When Pd2PtH2 in Immm is calculated with r²SCAN, intrinsic part, bands filled at 300 K, the spin Hall conductivity in r2SCAN is 824 ħ/e S/cm and the spin Hall conductivity in r2SCAN with the spin along its own flow is 112 ħ/e S/cm.